Task: estimate the r2SCAN+rVV10 result for delafossite YCuO2 (R-3m).
Answer: computed least direct gap 2.91 eV

Q: What does DFT-HSE06 give for orthorhombic CsAsO₂ (Pbcm)?
A: The computed least direct gap is 5.09 eV.

Q: What does DFT-HSE06 give for orthorhombic GaTeI (Pnnm)?
A: The computed least direct gap is 2.37 eV.

Q: What does DFT-HSE06 give for CdGaSbSe (R3m)?
A: The computed least direct gap is 0.97 eV.